{"compound": "Li3RhO4", "space_group": "Cmmm", "method": "SevenNet-l3i5 (machine-learned potential)", "remark": "not the ground state", "V/N [Å^3/atom]": 9.0}
{"compound": "monoclinic AlInSe2", "space_group": "Cm", "method": "HSE06", "V/N [Å^3/atom]": 23.3}
{"compound": "tetragonal MgSc2Pd3", "space_group": "P4/mmm", "system": "uniaxial strain ε = +2.4% along [110]", "method": "r2SCAN", "V/N [Å^3/atom]": 17.4}
{"compound": "CuNb2Sb3", "space_group": "P-4m2", "system": "+0.75% uniaxial strain along [001]", "method": "TM", "V/N [Å^3/atom]": 19.3}
{"compound": "monoclinic Y3ZnCd2In6", "space_group": "C2/m", "method": "MACE-MPA-0 (machine-learned potential)", "V/N [Å^3/atom]": 24.2}
{"compound": "monoclinic K2Y2Se3S", "space_group": "Cm", "method": "PET-OMat-S (machine-learned potential)", "V/N [Å^3/atom]": 29.1}
{"compound": "orthorhombic MoW2", "space_group": "Cmme", "method": "EAM (force field)", "V/N [Å^3/atom]": 15.8}
{"compound": "orthorhombic Ti2C", "space_group": "Pbcn", "method": "PET-OMAD-S (machine-learned potential)", "V/N [Å^3/atom]": 12.7}
{"compound": "BaIr2Ni", "space_group": "R3m", "method": "MACE-MPA-0 (machine-learned potential)", "V/N [Å^3/atom]": 22.8}
{"compound": "rhombohedral ScZn3InO6", "space_group": "R3m", "method": "PBEsol", "V/N [Å^3/atom]": 12.3}
{"compound": "monoclinic La3Tl3S3TeSe2", "space_group": "Cm", "method": "rev-vdW-DF2", "V/N [Å^3/atom]": 31.7}
{"compound": "triclinic HfZrTiTe3S3", "space_group": "P1", "method": "optB88-vdW", "V/N [Å^3/atom]": 26.6}